First-principles data

α-gallium nitride, vacancy-calcium pair (V_N–Ca_Ga), net spin 1 μB at charge +1 and 0 μB at charge 0 by r2SCAN meta-GGA (remark: such barriers missed their lab check, and real ones can be far lower) => classical capture barrier from the configuration-coordinate curves (electron capture at charge +1) 0.33 eV
diamond cubic silicon, indium–vacancy pair (V_Si–In_Si), net spin 2 μB at charge -1 and 1 μB at charge -2 by HSE06 hybrid DFT (remark: it has rearranged away from the named sites; the spin is unsure; such barriers missed their lab check, and real ones can be far lower) => classical capture barrier from the configuration-coordinate curves (electron capture at charge -1) 0.00 eV, Marcus capture barrier (electron capture at charge -1) 0.00 eV
diamond-cubic Ge in Fd-3m, Hg on Ge's site, net spin 1 μB at charge -1 and 0 μB at charge -2 by DD-r2SCAN (remark: from an extrapolated curve; such barriers missed their lab check, and real ones can be far lower) => classical capture barrier from the configuration-coordinate curves (hole capture at charge -2) 0.75 eV
monoclinic hafnia, nickel dopant on a hafnium site (Ni_Hf), net spin 2 μB at charge +2 and 1 μB at charge +1 by HSE06 hybrid DFT (remark: the same atoms are lower as another defect; the carrier changes its orbital on the way; a real capture probably passes through an excited state; the host also self-traps holes; such barriers missed their lab check, and real ones can be far lower) => classical capture barrier from the configuration-coordinate curves (hole capture at charge +1) 0.13 eV
4H-SiC in P63mc, interstitial Fe, net spin 2 μB at charge 0 and 1 μB at charge -1 by r2SCAN meta-GGA (remark: from an extrapolated curve; such barriers missed their lab check, and real ones can be far lower) => classical capture barrier from the configuration-coordinate curves (electron capture at charge 0) 0.03 eV, classical capture barrier from the configuration-coordinate curves (hole capture at charge -1) 2.48 eV
β-silicon nitride, silicon vacancy (V_Si), net spin 1 μB at charge -3 and 0 μB at charge -4 by HSE06 hybrid DFT (remark: an unsure charge correction; such barriers missed their lab check, and real ones can be far lower) => classical capture barrier from the configuration-coordinate curves (electron capture at charge -3) 0.60 eV, Marcus capture barrier (electron capture at charge -3) 0.76 eV, Marcus capture barrier (hole capture at charge -4) 1.94 eV
ordered Hf0.5Zr0.5O2 in Pc, platinum dopant on a hafnium site (Pt_Hf), net spin 0 μB at charge 0 and 1 μB at charge -1 by DD-r2SCAN (remark: from an extrapolated curve; such barriers missed their lab check, and real ones can be far lower) => classical capture barrier from the configuration-coordinate curves (electron capture at charge 0) 0.32 eV
low quartz (silica), native oxygen interstitial (O_i), net spin 1 μB at charge -1 and 0 μB at charge -2, in a metastable form at charge -2 by HSE06 hybrid DFT (remark: from an extrapolated curve; such barriers missed their lab check, and real ones can be far lower) => classical capture barrier from the configuration-coordinate curves (hole capture at charge -2) 2.01 eV
alpha-aluminum oxide in R-3c, osmium dopant on an aluminum site (Os_Al), net spin 1 μB at charge 0 and 0 μB at charge -1 by r2SCAN meta-GGA (remark: such barriers missed their lab check, and real ones can be far lower) => classical capture barrier from the configuration-coordinate curves (electron capture at charge 0) 0.89 eV, Marcus capture barrier (electron capture at charge 0) 0.77 eV, Marcus capture barrier (hole capture at charge -1) 2.19 eV
beta-Ga2O3 in C2/m, As on O's site, on the O site with 3 Ga neighbours at a mean 1.87 Å, net spin 1 μB at charge +2 and 0 μB at charge +1, in a metastable form at charge +2 by DD-r2SCAN (remark: one charge is never the lowest (negative U); from an extrapolated curve; such barriers missed their lab check, and real ones can be far lower) => classical capture barrier from the configuration-coordinate curves (electron capture at charge +2) 0.86 eV
InGaZnO4 (IGZO) in P2/m, platinum dopant on a gallium site (Pt_Ga), with its cations ordered, net spin 0 μB at charge +1 and 1 μB at charge 0 by HISS (remark: a lower electronic state was found; such barriers missed their lab check, and real ones can be far lower) => classical capture barrier from the configuration-coordinate curves (electron capture at charge +1) 0.26 eV, Marcus capture barrier (electron capture at charge +1) 0.24 eV, classical capture barrier from the configuration-coordinate curves (hole capture at charge 0) 0.05 eV, Marcus capture barrier (hole capture at charge 0) 0.04 eV
w-aluminum nitride, silicon dopant on a nitrogen site (Si_N), net spin 3 μB at charge +2 and 2 μB at charge +1 by DD-r2SCAN (remark: the spin is unsure; such barriers missed their lab check, and real ones can be far lower) => classical capture barrier from the configuration-coordinate curves (hole capture at charge +1) 0.79 eV, Marcus capture barrier (hole capture at charge +1) 0.61 eV
hexagonal lanthana, manganese dopant on a lanthanum site (Mn_La), net spin 4 μB at charge 0 and 5 μB at charge -1 by HISS (remark: a lower electronic state was found; the carrier changes its orbital on the way; one vibration describes it poorly; such barriers missed their lab check, and real ones can be far lower) => classical capture barrier from the configuration-coordinate curves (electron capture at charge 0) 0.09 eV, Marcus capture barrier (electron capture at charge 0) 0.09 eV